Simulation summary

Q: What does r2SCAN+rVV10 give for the 119Sn Mössbauer spectrum of Cs2MgSnS4 [I-4]?
A: The δ(Sn) relative to CaSnO3 or SnO2 is 1.27 mm/s, the ΔE_Q(Sn) is -0.46 mm/s, the Sn-site V_zz is 5.61 ×10²¹ V/m² and the asymmetry parameter η of the Sn EFG tensor is 0.00.

Task: estimate the DFT-r2SCAN result for the 119Sn Mössbauer spectrum of ordered Sn0.25Ge0.5Si0.25 [I-42d].
Answer: δ(Sn) relative to CaSnO3 or SnO2 1.85 mm/s, ΔE_Q(Sn) -0.11 mm/s, Sn-site V_zz 1.35 ×10²¹ V/m² and asymmetry parameter η of the Sn EFG tensor 0.00

Task: estimate the DFT-r2SCAN result for the 119Sn Mössbauer spectrum of Pd6SnBi2 [I4mm].
Answer: δ(Sn) relative to CaSnO3 or SnO2 1.61 mm/s, ΔE_Q(Sn) 0.14 mm/s, Sn-site V_zz -1.66 ×10²¹ V/m² and asymmetry parameter η of the Sn EFG tensor 0.00

Q: What does DFT-r2SCAN give for the 119Sn Mössbauer spectrum of Ti3Zn2Sn [Cmmm]?
A: The δ(Sn) relative to CaSnO3 or SnO2 is 1.61 mm/s, the ΔE_Q(Sn) is 1.09 mm/s, the Sn-site V_zz is -13.0 ×10²¹ V/m² and the asymmetry parameter η of the Sn EFG tensor is 0.26.